{"formula": "bare Ru(0001) slab", "case": "Ti atom (in C6H18N3Ti; bonded to 3 N, and to 3 Ru of the surface) of the adsorbed product of the step Ti(NMe2)4 → Ti(NMe2)3* + NMe2*, θ = 0.99 nm⁻²", "xc": "PBEsol ΔSCF on r2SCAN+rVV10 geometries", "remark": "its lab check passed, but had no case like this; its calibration, in a metal, may not carry over; the product may have lower forms; less sure for a transition metal in a compound", "binding energy of the Ti 2p3/2 photoemission line (zero at the Fermi level, calibrated using one measured line) [eV]": 454.49}
{"formula": "reaction MoHCp(CO)* → MoCp(CO)* + H* on Mo(110)", "xc": "r2SCAN+rVV10//rev-vdW-DF2", "remark": "the same calculation in rev-vdW-DF2 missed its lab check", "reaction barrier measured from the adsorbed reactant [eV]": 0.41}
{"formula": "a-InGaZnO4 cooled at a rate of 270 × 10¹² K/s", "case": "O atom (neighbours Zn at 2.00 Å (which has 4 O), Ga at 2.00 Å (5 O), In at 2.12 Å (6 O), Zn at 2.22 Å (4 O)), sample from quench run 4, no defects, structurally rearranged to lower energy, line broadening of 1 eV, absolute energy scale set by the measured peak of ZnO", "xc": "r2SCAN with half a core hole", "remark": "such values missed their lab check; a learned potential made the glass", "O K-edge onset energy (σ = 0.25 Mb) [eV]": 531.62, "O K-edge absorption centroid position in the 528–548 eV window [eV]": 538.70, "O K-edge XANES peak energy (peak 1 of 2) [eV]": 534.9, "O K-edge absorption peak energy (2nd of 2 peaks) [eV]": 539.6}
{"formula": "an extra Cl atom in amorphous TaN", "case": "mean over cells, no tunneling", "xc": "RPBE + harmonic transition-state theory on rescaled r2SCAN geometries and vibrations", "remark": "not checked against measurements; an unconverged hop may be higher; a most stable site has a host atom moved to another place, and a lower one may have been missed; the glass itself settled at a site, which makes this unsure; the glass itself settled at a saddle, which makes this unsure; mostly host atoms move at a saddle, so the prefactor is poor; leaves out a cell with no converged saddle; for H in metallic glasses such barriers are mostly above the measured ones; a learned potential made the glass; may be off by several orders of magnitude", "log10 diffusivity (m²/s, 25 °C)": -79.2, "log10 diffusivity (m²/s, 100 °C)": -64.7, "log10 diffusivity (m²/s, 400 °C)": -38.9}
{"formula": "4H-SiC (0001) surface with the remaining sites H-covered", "case": "reaction PH2* → PH* + H* (decomposition of an adsorbed fragment; the group's H moves to a surface Si atom that is two bonds from its site) at two neighbouring top atoms (Si-PH2 and bare Si), 0.98 nm² surface cell", "xc": "HSE06-D3(BJ)//r2SCAN+rVV10", "remark": "r2SCAN+rVV10 missed its lab check on barriers", "activation energy [eV]": 0.39, "reverse activation barrier E_a(rev) [eV]": 0.74}
{"formula": "product complex of the gas-phase reaction HfCpCl3 + Si(CH3)(OSiH3)3 → Hf(CH3)Cl3 + Si(OSiH3)3(cyclo[CHCHCHCHCH])", "case": "singlet; second reactant: a molecular model of a methyl; surface modeled: a low-k organosilicate", "xc": "ωB97X-D3(BJ)", "molar entropy at 298 K and 1 bar referenced to the isolated reactants [J/(mol K)]": -211.7, "length of the shorter additional bond between the reactants (Hf-O) [angstrom]": 2.34, "Hf–O Mayer bond order (shorter extra bond linking the reactants)": 0.28, "d(Hf–O) of the longer extra bond linking the two reactants [angstrom]": 2.41, "Hf-O Mayer bond index for the longer of the additional bonds between the reactant fragments": 0.25, "total Hirshfeld charge of the reactant 1 fragment [e]": -0.03}
{"formula": "CH3OH* → CH3O* + H* on Rh(111)", "xc": "RPBE//rev-vdW-DF2", "remark": "not checked against measurements", "energy of reaction with all species adsorbed separately [eV]": 0.04}
{"formula": "HfO2 in the tetragonal P42/nmc phase with 12.5% lutetium and 12.5% niobium substitution on the cation sublattice", "case": "fully relaxed, single Hf24Lu4Nb4O64 SQS", "xc": "r2SCAN+rVV10", "average Bader charge of Lu [e]": 2.24, "average Bader charge of Hf [e]": 2.74, "average Bader charge of Nb [e]": 2.84, "average Bader charge of O [e]": -1.35}
{"formula": "(0001) surface of β-Si3N4 bearing 6.0 NH2 and 6.0 NH per square nanometer", "case": "band of the antisymmetric deformation of CH3 bonded to N (mixed with the umbrella of CH3 bonded to N; 8 modes per cell) at the reacting site after the step N-H* + SiMe2(NMe2)2 → N-SiMe(NMe2)2* + CH4, cell area 1.5 nm²", "xc": "r2SCAN+rVV10", "remark": "such values missed their lab check in r2SCAN+rVV10; the product may have lower forms", "intensity-weighted average harmonic wavenumber [cm⁻¹]": 1490, "ω_harm (D in place of H) [cm⁻¹]": 1072}
{"formula": "dissociation of adsorbed CH3CNHCH3 into adsorbed CH3CNHCH2 and H on the Ni/Si-terminated NiSi(111) surface", "xc": "optB88-vdW//rev-vdW-DF2", "remark": "not checked against measurements", "energy of reaction with all species adsorbed separately [eV]": 0.03}
{"formula": "Ni3Bi2Se2", "sg": "C2/m", "case": "r2SCAN structure, axes c < b < a", "xc": "LAK + Boltzmann transport with a constant mean free path", "remark": "the same calculation in r2SCAN missed its lab check", "ordinary Hall effect (OHE) coefficient averaged over orientations at 295 K (weak field, negative for electrons) [×10⁻¹⁰ m³/C]": 2.08}
{"formula": "Si27C18O45H54 model of porous organosilicate glass (SiCOH) with two methyls for every three silicon atoms", "case": "reaction Si-CH3 + HCl → Si-Cl + CH4 of one molecule with one Si-CH3 bond, at one 1.84 Å bond picked for a low transition state, with the attacked Si bonded to O at 1.62, O at 1.62, O at 1.63 and C at 1.84 Å, and the leaving C to 3 H and 1 Si at angles of 111°, 111° and 112° to the bond", "xc": "PBE0-D3(BJ) on r2SCAN+rVV10 geometries", "remark": "the same calculation in r2SCAN+rVV10 missed its lab check on reaction energies; the glass is a bond-switching model", "reaction energy ΔE (from the isolated molecule and bare glass, byproduct released as gas, negative if favorable) [eV]": -1.01}